Calculated properties

BrCa$_3$Cl$_2$P (P4/mmm) was studied in BLYP, where its formation energy equals -2.17 eV per atom. Within DFT-PBEsol, AgInMgSSe$_2$ (P1) (ordered P1 structure with 56% unlike-atom pairs) is found to have an electron effective mass of 0.10 electron masses. Within DFT (LDA), CdGeRb$_2$Se$_4$ (I$\bar{4}$) is found to have a formation energy of -0.76 eV per atom. α-CsO$_4$Re was studied in MACE-MPA-0 (machine-learned potential), where its volume equals 24.1 Å³ per atom. Within DFT (LDA), Cu$_3$NiTe$_4$ (copper nickel telluride) (P$\bar{4}$3m) is found to have a volume of 21.6 Å³ per atom. Within DFT-PBEsol, V$_3$PtN (vanadium platinum nitride) (Pm$\bar{3}$m) is found to have a Poisson's ratio (Hill average) of 0.282, a longitudinal speed of sound in a polycrystal of 6.696 km/s, a transverse speed of sound in a polycrystal of 3.687 km/s and an elastic Debye temperature of 538.1 K. MgTiN$_2$ (magnesium titanium nitride) (P3m1) was studied in PET-OMat-S (machine-learned potential), where its elastic constant C11 equals -80.05 GPa, its elastic constant C12 equals 533.4 GPa, its elastic constant C13 equals 66.90 GPa, its elastic constant C33 equals 394.8 GPa and its elastic constant C44 equals 6.22 GPa. When AgGaTe2 (I-42d) is measured, the band gap is 1.32 eV (chalcopyrite, direct). chalcopyrite AgGaTe$_2$ was studied in r2SCAN0, where its calculated band gap equals 2.01 eV. intermetallic LaY$_3$Zn$_3$Ga (R$\bar{3}$m) (ordered R$\bar{3}$m structure with 50% unlike-atom pairs) was studied in BEEF-vdW (remark: doubtful: it includes the strain energy of another functional's geometry), where its formation energy equals -0.42 eV per atom. LaAuO$_2$ (lanthanum gold oxide) (Pnnm) was studied in AM05, where its volume equals 16.7 Å³ per atom. Ti3V2N4 (C2/m) was studied in r2SCAN+rVV10 (remark: doubtful: it includes the strain energy of another functional's geometry), where its formation energy equals -1.70 eV per atom. Within DFT-HSE06, MnO$_6$SrTe (P312) is found to have a magnetic moment of 0.33 μB per atom. Within r2SCAN+rVV10, Ti$_2$VMoTe$_8$ (titanium vanadium molybdenum telluride) (Pmm2) is found to have a density of states within about 0.4 eV of the Fermi level of 0.439 states/eV per atom, a spin polarisation near the Fermi level of -8.80 % and a largest spin moment on one atom of 1.344 μB. Within rVV10, Zr2NbReS8 (Imm2) is found to have a volume of 20.8 Å³ per atom. Within DFT-HSE06, RbNa$_5$As$_2$ (rubidium sodium arsenide) (Immm) (biaxially strained by +1% in the (010) plane, cell otherwise fixed) is found to have a calculated band gap of 0.36 eV. Within r2SCAN+D3(BJ), C$_{16}$H$_4$Cl$_4$N$_4$ (P$\bar{1}$) (biaxial ε$_∥$ = +0.5%, (010) plane) is found to have a lattice constant a of 5.780 Å, a lattice constant b of 6.090 Å, a lattice constant c of 10.45 Å, a density of 1.859 g/cm³, a mean distance to the nearest neighbour of 1.318 Å and a shortest distance from H to its first shell of neighbours of 1.081 Å.